Computed values

Task: estimate the r2SCAN meta-GGA result for tetragonal rubidium tellurate (space group #139).
Answer: Debye temperature ΘD from the average sound velocity 349.3 K

Task: estimate the r2SCAN meta-GGA result for tetragonal PtTeO (space group #123).
Answer: Debye temperature ΘD from the average sound velocity 267.1 K

Task: estimate the MACE-MPA-0 (machine-learned potential) result for monoclinic Al₂Ga₂PSb₃ (space group #5).
Answer: Debye temperature ΘD from the average sound velocity 280.8 K

Q: What does DFT (PBEsol) give for γ-molybdenum monocarbide (space group #187)?
A: The Debye temperature ΘD from the average sound velocity is 817.2 K.
In the lab, MoC (phase not stated) shows a Debye temperature of 620 K.

Q: What does r2SCAN meta-GGA give for orthorhombic PbTi₅ (space group #65)?
A: The Debye temperature ΘD from the average sound velocity is 351.8 K.

Q: What does r2SCAN meta-GGA give for rhombohedral InSc₂Te (space group #166)?
A: The Debye temperature ΘD from the average sound velocity is 263.3 K.

Task: estimate the r2SCAN meta-GGA result for NbPd2Au (space group R-3m).
Answer: Debye temperature ΘD from the average sound velocity 242.4 K

Task: estimate the PET-OMAD-S (machine-learned potential) result for orthorhombic B₅Al₃PSb₇ (space group #25).
Answer: Debye temperature ΘD from the average sound velocity 354.7 K

Task: estimate the DFT (PBEsol) result for rhombohedral Lu₂SbBi (space group #166).
Answer: Debye temperature ΘD from the average sound velocity 209.2 K

Q: What does HSE06 hybrid DFT give for monoclinic Sn₄Ag₂Pt (space group #12)?
A: The Debye temperature ΘD from the average sound velocity is 213.4 K.

Q: What does DFT (PBEsol) give for cubic TlInH₆ (space group #225)?
A: The Debye temperature ΘD from the average sound velocity is 291.7 K.

Q: What does DFT (PBEsol) give for trigonal ZnCd₃SeTe₃ (space group #156)?
A: The Debye temperature ΘD from the average sound velocity is 174.9 K.

Task: estimate the DFT (PBEsol) result for Si4CGe3 (space group P3m1).
Answer: Debye temperature ΘD from the average sound velocity 454.8 K

Task: estimate the DFT-LDA result for MnCo2Ni (space group P4/mmm) (remark: not the ground state; doubtful).
Answer: Debye temperature ΘD from the average sound velocity 629.7 K

Task: estimate the DFT (PBEsol) result for rhombohedral BiCsS₂ (space group #160).
Answer: Debye temperature ΘD from the average sound velocity 205.0 K

Task: estimate the PET-OMat-S (machine-learned potential) result for monoclinic Pt₃Pd₃Ge₈ (space group #6) (Pm order with 75% unlike pairs).
Answer: Debye temperature ΘD from the average sound velocity 217.0 K

Task: estimate the PET-MAD-S 1.6 (machine-learned potential) result for rhombohedral RhTa (space group #166).
Answer: Debye temperature ΘD from the average sound velocity 231.3 K

Q: What does r2SCAN meta-GGA give for SrPtAl2 (space group P21/m)?
A: The Debye temperature ΘD from the average sound velocity is 294.5 K.

Q: What does DFT (PBEsol) give for LiUFe4As4 (space group Cmmm)?
A: The Debye temperature ΘD from the average sound velocity is 344.5 K.

Q: What does MACE-MPA-0 (machine-learned potential) give for rhombohedral LuSbO₃ (space group #160)?
A: The Debye temperature ΘD from the average sound velocity is 290.9 K.

Task: estimate the DFT (PBEsol) result for orthorhombic ordered MgS₀.₆Te₀.₄ (space group #71).
Answer: Debye temperature ΘD from the average sound velocity 399.6 K

Q: What does r2SCAN meta-GGA give for orthorhombic Cd₂Mg₂S₃Se (space group #35)?
A: The Debye temperature ΘD from the average sound velocity is 253.4 K.

Task: estimate the DFT (PBEsol) result for tetragonal AlV₃ (space group #123).
Answer: Debye temperature ΘD from the average sound velocity 522.7 K

Q: What does DFT (PBEsol) give for orthorhombic Al₄NiPtAgRu (space group #47)?
A: The Debye temperature ΘD from the average sound velocity is 400.4 K.